DFT results

The (110) surface of Sc2OsAu (Fm-3m) was studied in DFT-r2SCAN, where its surface energy γ equals 1.6 J/m^2.
KSrP (Pnma, #62) was studied in DFT-r2SCAN, where its theoretical VBM–CBM gap equals 2.0 eV.
monoclinic caesium tin chloride was studied in DD-r²SCANH with spin-orbit coupling, where its smallest vertical gap relative to the band gap Eg, both from DD-r2SCANH equals 0.00 eV.
Ga4Ge3O12 (P-1, #2) was studied in r²SCAN+rVV10, where its bulk modulus B equals 176 GPa.
Within r²SCAN+rVV10, sodium technetate(VII) (NaTcO4) (P2_1/c, #14) is found to have a mass per unit volume of 3.47 g/cm³, an energy above the convex hull of competing phases of 16 meV per atom and an E_coh per atom of 4.98 eV per atom.
Na4FeAl3O8 (P1, #1) was studied in DFT-HSE06, where its theoretical minimum direct band gap equals 5.12 eV.
Within DFT-HSE06, CeNi(BO3)2 (R-3, #148) is found to have a bulk modulus K at the HSE06 level of 151.2 GPa, a shear modulus (HSE06) of 56 GPa and a Young's modulus calculated with HSE06 of 149 GPa.
BaAg2S2 (P-3m1) was studied in r²SCAN+rVV10, where its bulk modulus B equals 59 GPa.
Ca3MgO4 (Cmmm) was studied in diffusion Monte Carlo on cohesion (with LDA's fixed nodes), where its DMC atomization energy per atom equals 5.318 eV per atom.
The (11-20) surface of UMg3Ni8 (R3m) was studied in DFT-r2SCAN, where its surface energy γ equals 1.9 J/m^2.
Within r²SCAN+U, Ca6Co3FeO12 (C2) is found to have a bulk modulus B of 145 GPa.
Within DFT-r2SCAN, YCu4Al (Cmmm, #65) is found to have a formation energy per atom of -0.3 eV per atom.
Within DFT-r2SCAN, Ti3InO (Pm-3m, #221) is found to have a modulus of rigidity (G) of 83 GPa and a tensile modulus of 207 GPa.
Within DFT-r2SCAN, MoIrSi (111) (Pnma, #62) is found to have a surface energy γ of 2.6 J/m^2.
WFe2 (001) (I4/mmm, #139) was studied in DFT-r2SCAN, where its vacuum work function equals 3.7 eV.
Within AFQMC on cohesion (with the RPA's size correction), Sc2GeTe4 (C2/m, #12) is found to have an AFQMC cohesive energy of 4.003 eV per atom and a fraction of the cohesive energy due to electron correlation of 47 %.
Pb4BiFeTi4O15 (Cmm2, #35) was studied in r²SCAN+U, where its formation energy per atom equals -2.3 eV per atom.
Within DFT-r2SCAN, the (10-10) surface of YPd2B (P6222) is found to have a surface energy γ of 1.7 J/m^2.
Within DFT-r2SCAN, CuGaSeS (I212121) is found to have a mean atomic volume of 20 Å³ per atom.
Within PBEsol+DMFT at 600 K, Sr2IrNbO6 (C2/m, #12) is found to have a magnetic-ion contribution to the states at the poorer edge of the DMFT gap (0 if there is no gap or a wide band sets it) of 0.00 %.
Within DFT-r2SCAN, rock-salt LiBr (Fm-3m) is found to have a net spin moment of 0.0 μ_B/atom.
Zn2ZrO4 (P4_322, #95) was studied in DFT-r2SCAN, where its net spin moment equals 0.0 μ_B/atom.
Within DFT-r2SCAN, Cr2Rh5 (C2/c, #15) is found to have a modulus of rigidity (G) of 110 GPa and a tensile modulus of 284 GPa.
Within DFT-r2SCAN, the (110) surface of chalcopyrite CdSnAs2 (I-42d) is found to have a surface energy γ of 0.6 J/m^2.